DFT results

* VIr6Rh (P4/mmm), Mn substituting for Ir (next to 8 Ir and 4 Rh), 1 in 24: r2SCAN+rVV10 substitution energy -0.7 eV
* Pd4NiAl5 (#123), point defect Fe_Al (site 1 of 3), 1/20 substitution: PET-OMat-S (machine-learned potential) substitution energy 1.6 eV
* Pt7NiSi8 (#6), point defect Ga_Pt (site 7 of 7), 1/14 substitution: hybrid DFT (HSE06) substitution energy 3.4 eV
* Y2IrPt3Al4 (#115), point defect Ta_Y, 1/8 substitution: hybrid DFT (HSE06) substitution energy 3.3 eV
* Zr5Ge4 (#193), point defect Ta_Zr (7-fold site), 1/20 substitution: DFT (r2SCAN) substitution energy 1.2 eV
* Pd3NiSe6 (#146), point defect S_Se (site 1 of 2), 1/24 substitution: hybrid DFT (HSE06) substitution energy 0.2 eV
* Pt3CuAl2 (#123), point defect Zn_Cu, 1/4 substitution: r2SCAN+SOC substitution energy -0.6 eV
* AsP3 (R3m), Se substituting for As, 1 in 16: r2SCAN+D3(BJ) (remark: doubtful: it includes the strain energy of another functional's geometry) substitution energy 0.9 eV
* 2H-AgAlO2, point defect Au_Ag, 1/8 substitution: PET-OMAD-S (machine-learned potential) substitution energy 0.2 eV
* Mg5PdZn2 (Fmmm), Co substituting for Pd, 1 in 8: SevenNet-0 (machine-learned potential) (remark: doubtful) substitution energy 2.3 eV
* KAsSe2 (Cc), Cl substituting for Se (site 2 of 4), 1 in 16: hybrid DFT (HSE06) (remark: doubtful: it includes the strain energy of another functional's geometry) substitution energy 0.1 eV
* Ga4NP3 (#25), point defect Te_P (site 2 of 2), 1/12 substitution: r2SCAN+SOC (remark: doubtful: it includes the strain energy of another functional's geometry) substitution energy 1.2 eV
* pyrite-type MgO2, point defect Sb_Mg, 1/16 substitution: SevenNet-l3i5 (machine-learned potential) substitution energy 3.7 eV
* PtPdTe2Se2 (#7), point defect P_Te (next to 1 Pd, 2 Pt and 1 Se), 1/8 substitution: SCAN+rVV10 (remark: doubtful: it includes the strain energy of another functional's geometry) substitution energy 0.2 eV
* orthorhombic CaZrO3, point defect Au_Zr, 1/8 substitution: DFT (PBEsol) (remark: doubtful: two programs disagree under PBEsol) substitution energy 11.1 eV
* spinel GeCu2O4 (#141), point defect Ga_Ge, 1/4 substitution: PET-OMat-S (machine-learned potential) substitution energy 0.2 eV
* In2GaAl4P7 (Imm2), Tl substituting for In, 1 in 4: hybrid DFT (HSE06) (remark: doubtful: it includes the strain energy of another functional's geometry) substitution energy 1.0 eV
* MnTa2S4Se2 (P3m1), V substituting for Ta (site 1 of 2), 1 in 8: DFT (r2SCAN) (remark: not the ground state; doubtful: it includes the strain energy of another functional's geometry) substitution energy 0.4 eV
* Ba4PdCuZn2 (#187), point defect Mg_Zn (next to 3 Pd), 1/8 substitution: hybrid DFT (HSE06) substitution energy 0.3 eV
* Te (P212121), Sb substituting for Te (site 2 of 4), 1 in 32: PET-OMAD-S (machine-learned potential) substitution energy 0.2 eV
* BiSb2Te3 (#164), point defect P_Te (next to 3 Sb), 1/18 substitution: vdW-DF3-opt1 (remark: doubtful) substitution energy 0.9 eV
* SrMgAlSn2 (I-4m2), Bi substituting for Sn, 1 in 10: rev-vdW-DF2 (remark: doubtful: it includes the strain energy of another functional's geometry) substitution energy 0.0 eV
* ZnGeO3 ilmenite, point defect Re_Zn, 1/8 substitution: hybrid DFT (HSE06) (remark: doubtful: it includes the strain energy of another functional's geometry) substitution energy 5.1 eV
* ZrSiC2 (#156), point defect Nb_Zr, 1/9 substitution: DFT (r2SCAN) (remark: doubtful) substitution energy 0.8 eV